First-principles data

PBEsol predicts that rhombohedral Mg4CdS5 (R3m, rhombohedral) has a theoretical minimum direct energy gap of 2.220 eV.
HSE06 gives orthorhombic BaSc2Te4 (Cccm, orthorhombic) (on the lattice of BaIn2Te4) a theoretical minimum direct energy gap of 2.350 eV.
HSE06 predicts that tetragonal CdGeN2 (cadmium germanium nitride) (I-42d, tetragonal) (-0.8% biaxial strain in the (001) plane) has a theoretical minimum direct energy gap of 2.085 eV.
PBEsol gives trigonal Be3CdZn2Te6 (P3m1, trigonal) a theoretical minimum direct energy gap of 1.363 eV.